- ordered InP0.25As0.25Sb0.5 (Pmm2), +0.5% biaxial strain in the (001) plane: hybrid DFT (HSE06) calculated energy gap 0.36 eV
- Co-Cu-Al compound CoCuAl (I4mm): DFT (PBEsol) orientation-averaged ρλ product 11.76 10⁻¹⁶ Ω m², in-plane ρλ product 12.20 10⁻¹⁶ Ω m², ρλ along the c-axis 10.97 10⁻¹⁶ Ω m², isotropic Poisson ratio (VRH) 0.300, v_L (polycrystal) 6.279 km s⁻¹, speed of sound (shear waves, polycrystal) 3.358 km s⁻¹
- Pd-Ni-Ga compound PdNi2Ga (P4/mmm), -1.6% biaxial strain in the (110) plane: DFT (PBEsol) net magnetic moment μ 0.17 μB per atom
- Lu-Co-Al compound Lu2Co2Al (Immm): DFT (r2SCAN) frequency of the lowest Γ-point optical mode (negative values denote imaginary frequencies) 93.02 1/cm
- ScHf3C2S2 (P3m1): DFT (PBEsol) (remark: without LO-TO splitting) highest-frequency Γ mode without LO–TO splitting 600 1/cm
- scandium indium yttrium nitride (Sc2InYN4) (C2/m): r²SCANh calculated energy gap 1.98 eV
- YScCu2O2Te2 (P4mm): r²SCAN+D3(BJ)-ATM (remark: doubtful) harmonic mean of the directional hole effective masses 0.470 m0
- NiO (R-3m), -0.75% uniaxial strain along [11-20]: DFT (PBEsol) a 2.922 Å, lattice parameter c 7.113 Å, crystallographic density D_x 7.109 g/cm3, mean nearest-neighbour (NN) spacing 2.057 Å, shortest Ni–neighbor distance in the first coordination shell 2.057 Å, distance from Ni to its farthest first-shell neighbor 2.062 Å [measured: unstrained NiO (NaCl type, rhombohedrally distorted, R-3m): a = 4.18 Å; unstrained NiO (trigonal, R-3m): density 6.79 g/cm³ (296 K, X-ray density)]